Calculated properties

| formula | case | theory | remark | binding energy of occupied level 37 counted down from the HOMO, degenerate levels counted once [eV] | binding energy of occupied level 38 counted down from the HOMO, degenerate levels counted once [eV] | binding energy of occupied level 39 counted down from the HOMO, degenerate levels counted once [eV] | binding energy of occupied level 40 counted down from the HOMO, degenerate levels counted once [eV] | binding energy of occupied level 41 counted down from the HOMO, degenerate levels counted once [eV] | binding energy of occupied level 42 counted down from the HOMO, degenerate levels counted once [eV] |
|---|---|---|---|---|---|---|---|---|---|
| gaseous Cu(OH)(dmap) | name: (1-dimethylamino-2-propoxo)(hydroxo)copper | G0W0@ωB97X-D3(BJ)//ωB97X-D3(BJ) | not checked against measurements | 16.5 | 17.1 | 17.3 | 17.4 | 19.0 | 20.7 |